First-principles data

LaInAl (P-6m2), (11-20) surface, 7.1 Å film
functional: DFT-PBEsol
work function: 3.90 eV

monoclinic AuSnAs(100) surface (C2), 16.7 Å film
functional: OFR2
work function: 4.85 eV

monoclinic PdAu2Sn2Sb2(110) surface (C2/m), 11.9 Å film
functional: MVS
work function: 4.53 eV

rhombohedral Bi2PoSe2 (R3m), 2D form, 3 layers
functional: r2SCAN+rVV10
remark: doubtful
work function: 6.19 eV

cubic MnFe2Ge(110) surface (F-43m), 7.9 Å film
functional: hybrid DFT (HSE06)
remark: doubtful
work function: 4.58 eV

hexagonal BaAuSn(11-20) surface (P63/mmc), 7.0 Å film
functional: hybrid DFT (HSE06)
work function: 3.31 eV

monoclinic Cu5Ge(100) surface (C2/m), 15.3 Å film
functional: DFT-PBEsol
work function: 4.30 eV

cubic Y2RhPd(110) surface (Fm-3m), 4.8 Å film
functional: r2SCAN+SOC
remark: doubtful
work function: 3.10 eV

SrPtZn, (10-10) thin film, about 12 Å thick (on the ordered crystal's own axes), with La for the outermost Sr
functional: DFT-PBEsol
work function: 2.61 eV

YbAg2Si2 (I4/mmm), (100) surface, 8.3 Å film
functional: HISS
remark: doubtful
work function: 4.04 eV

tetragonal HfTi4C2N3(110) surface (I4mm), 4.3 Å film
functional: DFT-PBEsol
work function: 2.93 eV

orthorhombic MnFe2Co(110) surface (Pmm2), 7.9 Å film
functional: hybrid DFT (HSE06)
work function: 3.89 eV

Ta3In2Se6 (R32), (10-11) surface, 10.1 Å film
functional: DFT (LDA)
work function: 4.26 eV

trigonal Co2Pd3Ni(11-20) surface (P3m1), 5.3 Å film
functional: DFT-PBEsol
work function: 4.86 eV

cubic NbCoCuIn(110) surface (F-43m), 6.5 Å film
functional: DFT (r2SCAN)
work function: 4.52 eV

tetragonal BaZn2AlSn(100) surface (I4mm), 6.9 Å film
functional: rMS-RPBEl
work function: 3.39 eV

orthorhombic NbPdSi(010) surface (Pnma), 5.6 Å film
functional: hybrid DFT (HSE06)
work function: 4.44 eV

monoclinic WP4(001) surface (C2/c), 5.4 Å film
functional: hybrid DFT (HSE06)
work function: 5.25 eV

Pt3TeS4Se, iodine substituting for sulfur (site 1 of 2) in a sheet, 1 in 16
functional: DFT-PBEsol
remark: doubtful
work function: 4.24 eV

rhombohedral BaIr2PdGa4(11-20) surface (R-3m), 8.5 Å film
functional: hybrid DFT (HSE06)
work function: 3.87 eV

hexagonal La2Pd2SiAs(11-20) surface (P-6m2), 6.4 Å film
functional: optPBE-vdW
work function: 3.68 eV

monoclinic Hf3Zr2Ti2N7(001) surface (C2/m), 13.9 Å film
functional: DFT (r2SCAN)
work function: 2.39 eV

Sr2Pd (Pnma), (001) surface, 19.3 Å film
functional: DFT-PBEsol
work function: 2.54 eV

monoclinic YAu4(001) surface (C2/m), 9.4 Å film
functional: DFT (LDA)
work function: 5.03 eV

cubic TiAuZn2(110) surface (F-43m), 8.8 Å film
functional: DFT (LDA)
work function: 4.80 eV

monoclinic Pt2Ni3Al5(110) surface (P2/m), 8.2 Å film
functional: DFT (r2SCAN)
work function: 4.57 eV

trigonal Ca2Au6Sb(10-10) surface (P-3m1), 11.0 Å film
functional: DFT (r2SCAN)
work function: 3.81 eV

Cu2SnCl6, neutral Cu vacancy in a sheet, 36-atom cell
functional: DFT (r2SCAN)
remark: doubtful
work function: 6.13 eV

tetragonal VCr8(110) surface (I4/mmm), 12.0 Å film
functional: rMS-RPBEl
work function: 4.63 eV

MgY4Zn2Al (R-3m), (10-10) surface, 4.4 Å film
functional: hybrid DFT (HSE06)
work function: 3.27 eV

Nb7Mo (I4/mmm), (100) surface, 11.5 Å film
functional: optB88-vdW
work function: 4.21 eV

tetragonal Mg4Rh5Zn(110) surface (P4/mmm), 6.5 Å film
functional: DFT-PBEsol
work function: 4.48 eV